Simulation summary

formula; symmetry; method; result
Hf2Ta2Pd; I4/mmm; r2SCAN meta-GGA; "modulus of the tantalum nuclear quadrupole coupling e²Qq/h 1396 MHz; highest Ta NQR frequency 299 MHz; electric field gradient Vzz at Pd -9.46 ×10²¹ V/m²; EFG asymmetry (Pd) 0.00; modulus of the palladium nuclear quadrupole coupling e²Qq/h 151 MHz; highest Pd NQR frequency 45.3 MHz"
ZrIn2; Cmmm, No. 65; r2SCAN meta-GGA; "intraband plasma frequency 3.72 eV; root mean square (RMS) electron velocity on the Fermi surface 5.83 ×10⁵ m/s; ρλ 21.9 ×10⁻¹⁶ Ω m²; plasma frequency along the direction where it is lowest 2.98 eV; largest principal value of ωp 4.06 eV; best-axis ρλ 18.0 ×10⁻¹⁶ Ω m²"
C15H16O3S; Pc, No. 7; r²SCAN+rVV10; ΔE(VB1–VB2) 0.00 eV
TlZnCrCl6; P312, No. 149; r²SCAN+U+rVV10; formation energy from the elements -1.32 eV per atom
ABW-type RbAlSiO4; -; r2SCAN meta-GGA; "second-order elastic constant C11 57.4 GPa; second-order elastic constant C12 29.3 GPa; second-order elastic constant C13 40.1 GPa; second-order elastic constant C22 96.1 GPa; second-order elastic constant C23 21.4 GPa; second-order elastic constant C33 118 GPa"
Ba2Sr3Zn4; P21/c, No. 14; r2SCAN meta-GGA; theoretical band gap 0.00 eV
NaC3O3; Fddd; r2SCAN meta-GGA; "dNN(C–O) 1.24 angstrom; dNN(Na–O) 2.45 angstrom"
BaCaLaSbO6; P-1; r2SCAN meta-GGA; "second-order elastic constant C44 44.2 GPa; second-order elastic constant C55 39.2 GPa; second-order elastic constant C66 73.1 GPa; second-order elastic constant C14 10.7 GPa; second-order elastic constant C15 -9.3 GPa; second-order elastic constant C16 15.5 GPa"